Simulation summary

[DFT (r2SCAN)] HfZr3N2 [Amm2], (111) surface: surface formation energy = 2.38 J/m^2
[DFT (r2SCAN)] orthorhombic SnCrCuS4 (010) [Imma]: surface formation energy = 0.67 J/m^2
[DFT (r2SCAN)] triclinic SnK4O4 (10-1) [P-1]: surface formation energy = 0.38 J/m^2
[r2SCAN+rVV10] tetragonal In4As3Se (112) [I-42m]: surface formation energy = 0.45 J/m^2
[DFT (r2SCAN)] CoCu3Al4 [P4/mmm], (001) surface: surface formation energy = 1.44 J/m^2
[r2SCAN+rVV10] monoclinic Hf2ScN3 (131) [C2/m]: surface formation energy = 1.94 J/m^2
[r2SCAN+rVV10] orthorhombic K2SiAs2 (010) [Ibam]: surface formation energy = 0.28 J/m^2
[r2SCAN+rVV10] Mg2GeO4 [Pnma], (201) surface: surface formation energy = 1.60 J/m^2
[r2SCAN+rVV10] K3AsSe3 [P213], (221) surface: surface formation energy = 0.36 J/m^2
[DFT (r2SCAN)] ternary skutterudite Ge3Ir2S3 (0001) [R-3]: surface formation energy = 1.15 J/m^2
[DFT (r2SCAN)] orthorhombic Ta3Zr5Ba3LiO21 (110) [Cmc2_1]: surface formation energy = 1.13 J/m^2
[DFT (r2SCAN)] orthorhombic OsTbB2 (101) [Pnma]: surface formation energy = 1.90 J/m^2
[r2SCAN+rVV10] Sc2CO [R-3m], (10-14) surface: surface formation energy = 1.50 J/m^2
[r2SCAN+rVV10] orthorhombic HgCu2SiTe2Se2 (111) [Fmm2]: surface formation energy = 0.47 J/m^2
[DFT (r2SCAN)] ZrTi2N [P63/mmc], (10-12) surface: surface formation energy = 1.93 J/m^2
[DFT (r2SCAN)] orthorhombic AlZr3N (010) [Cmcm]: surface formation energy = 2.05 J/m^2
[DFT (r2SCAN)] tetragonal GaZn2NaSe4 (110) [I-42m]: surface formation energy = 0.36 J/m^2
[DFT (r2SCAN)] hexagonal Ga3PdSr2 (11-21) [P6/mmm]: surface formation energy = 0.78 J/m^2
[DFT (r2SCAN)] Hf8C4N3 [C2/m], (010) surface: surface formation energy = 1.87 J/m^2
[DFT (r2SCAN)] cubic MoCu6O8 (201) [Pm-3] (remark: may be polar): surface formation energy = 0.70 J/m^2
[DFT (r2SCAN)] monoclinic ScSr2F7 (130) [P2_1/c]: surface formation energy = 0.53 J/m^2
[DFT-PBEsol] hexagonal ErPm3 (20-21) [P6_3/mmc]: surface formation energy = 1.00 J/m^2
[r2SCAN+rVV10] rhombohedral Bi2GeS4 (11-20) [R3m]: surface formation energy = 0.52 J/m^2
[DFT (r2SCAN)] tetragonal ZnAgMg4 (332) [I422]: surface formation energy = 0.87 J/m^2
[r2SCAN+rVV10] tetragonal ZnHg3Se4 (101) [I-42m]: surface formation energy = 0.41 J/m^2
[DFT (r2SCAN)] β-MoSi2 (10-11) [P6_222]: surface formation energy = 2.15 J/m^2
[DFT (r2SCAN)] Mg3Au2 [I4/mmm], (001) surface: surface formation energy = 0.75 J/m^2
[DFT (r2SCAN)] trigonal Zn4SrO5 (11-21) [P3m1]: surface formation energy = 0.41 J/m^2
[DFT (r2SCAN)] hexagonal Al3Zr5C (11-21) [P6_3/mcm]: surface formation energy = 1.95 J/m^2
[DFT (r2SCAN)] monoclinic Sc4YLa3O12 (121) [Pm]: surface formation energy = 1.30 J/m^2
[DFT (r2SCAN)] OsAl3 [P42/mnm], (111) surface: surface formation energy = 1.76 J/m^2
[DFT (r2SCAN)] Ba2(CN2)Cl2 [C2/m], (11-1) surface: surface formation energy = 0.30 J/m^2